We ran HSE06+D3(BJ) on AlGa<sub>3</sub>O<sub>4</sub>F<sub>4</sub> (P3m1, no. 156) and found that its formation enthalpy is -2.53 eV atom⁻¹.
We ran PBEsol on Mg<sub>6</sub>IrAg<sub>2</sub> (P-3m1, no. 164) and found that its formation enthalpy is -0.15 eV atom⁻¹.
When Mg<sub>2</sub>GaSi (Amm2, no. 38) (uniaxially strained by -2.25% along [100]) is calculated with r2SCAN+SOC, the average DOS within approximately ±0.2 eV of the Fermi level is 0.165 states/eV per atom, the average band velocity magnitude at E<sub>F</sub> is 9.957 10⁵ m/s, the E<sub>strain</sub> is 4.011 meV/atom and the uniaxial tensile stress (negative in compression) is -3.077 GPa.
When Sr2BaGa (P4mm) is calculated with HSE06, the elastic stiffness c13 is 9.49 GPa, the elastic stiffness c33 is 24.68 GPa, the elastic stiffness c44 is 11.45 GPa, the Poisson's ratio from the Hill-averaged bulk and shear moduli is 0.213, the polycrystalline longitudinal elastic wave velocity v<sub>l</sub> is 2.951 km s⁻¹ and the polycrystalline transverse sound velocity is 1.782 km s⁻¹.
We ran PBEsol on In<sub>3</sub>Ga<sub>2</sub>B<sub>2</sub>Bi<sub>7</sub> (R3m, no. 160) and found that its lowest Γ-point phonon frequency excluding acoustic modes (imaginary reported as negative) is 16.00 cm^-1.
We ran PBEsol on IrCu<sub>2</sub> (Immm, no. 71) and found that its calculated band gap is 0.00 eV.
When GeSbS<sub>3</sub> (R-3, no. 148) (lattice parameters set to GeSbSe<sub>3</sub> values) is calculated with r2SCAN+D3(BJ), the lowest Γ-point phonon frequency excluding acoustic modes (imaginary reported as negative) is 48.02 cm^-1.
When Cd<sub>5</sub>S<sub>2</sub>Se<sub>2</sub>Te (Imm2, no. 44) is calculated with M08-SO, the calculated smallest valence-to-conduction band gap at the same k-point is 2.789 eV.
When SrSc<sub>2</sub>O<sub>4</sub> (Ama2, no. 40) (under biaxial strain of +0.5% in the (010) plane) is calculated with MACE-MPA-0 (machine-learned potential), the V/N is 17.8 Å³ per atom.
We ran PET-OMAD-S (machine-learned potential) on Na<sub>2</sub>HfCl<sub>2</sub>Br<sub>4</sub> (C2/m, no. 12) and found that its V/N is 29.7 Å³ per atom.
When Mg3BN3 (P63/mmc) (+0.5% biaxial strain in the (11-20) plane) is calculated with vdW-DF2, the E<sub>strain</sub> is 0.344 meV/atom and the average in-plane stress (tensile positive) is 0.949 GPa.
When RbLiCdSe<sub>2</sub> (I-4m2, no. 119) is calculated with PBEsol, the Γ-point frequency of the computational cell's topmost phonon branch is 336.5 cm^-1.